compound  symmetry  system  functional  remark  isotropic hyperfine constant a(²⁹Si) [MHz]  b(²⁹Si) (A∥ = a + 2b) [MHz]
4H-silicon carbide  -  Ti_{Si}–O_{C} pair, 4H polytype, charge -1, spin 1/2, on the hexagonal site of C and the quasi-cubic site of Si, about Cs symmetry, nucleus: Si with 4 C at 1.84 to 1.91 Å, 3.34 Å from the atom with the most spin, mean of 2 alike  HSE  the isotropic part lacks core polarization  -15.9  -0.58
diamond cubic silicon  Fd-3m, no. 227  Pt_{Si}–Ga_{Si} pair, charge 0, spin 1/2, about Cs symmetry, nucleus: Si with 4 Si at 2.35 to 2.36 Å, 5.99 Å from the atom with the most spin, mean of 2 alike  r²SCAN on HSE06 geometries  the isotropic part lacks core polarization  -16.1  -2.45